## ordered Ba0.875Ca0.125O (space group P-6m2)
PET-OMat-S+D3(BJ) (machine-learned potential) results
highest zone-center phonon frequency of the computed cell: 439.1 cm-1

## Al2Se2Te3 (space group Cm)
DFT-LDA results
highest zone-center phonon frequency of the computed cell: 362.2 cm-1
mixing energy relative to Al2Se5 and Al2Te5 in the I4/m structure: 61.53 meV/atom

## AlCu (space group Pmma)
EAM (force field) results
remark: doubtful: it relaxed to a cell whose proportions differ from the given one's by over 8%
highest zone-center phonon frequency of the computed cell: 291.2 cm-1

## BaSrLaRuO6 (space group R3)
HSE results
remark: not the ground state
highest zone-center phonon frequency of the computed cell: 749.7 cm-1
mixing energy relative to Ba2LaRuO6 and Sr2LaRuO6 in the R-3 structure: 8.121 meV/atom

## Nb2W (space group P-3m1)
PET-MAD-S 1.6 (machine-learned potential) results
highest zone-center phonon frequency of the computed cell: 209.4 cm-1

## Cu2ScAlCl8 (space group C2)
r²SCAN results
highest zone-center phonon frequency of the computed cell: 482.4 cm-1
mixing energy relative to CuScCl4 and CuAlCl4 in the I-4 structure: 0.858 meV/atom

## Ba3InN (space group Pm-3m)
MACE-MPA-0 (machine-learned potential) results
highest zone-center phonon frequency of the computed cell: 239.5 cm-1

## AsGaInSb (space group P4/nmm)
GGA-PBEsol results
highest zone-center phonon frequency of the computed cell: 166.6 cm-1